{"formula": "Pb4Cu4TeSSe4", "sg": "P-1", "case": "+2.4% biaxial strain in the (100) plane", "xc": "DFT (PBEsol)", "strain energy [meV/atom]": 2.980, "avg. in-plane stress (+ = tension) [GPa]": 0.821}
{"formula": "SrNiSO6", "sg": "P312", "case": "-0.5% biaxial strain in the (0001) plane", "xc": "PET-OMAD-S (machine-learned potential)", "strain energy [meV/atom]": 0.529, "avg. in-plane stress (+ = tension) [GPa]": -1.425}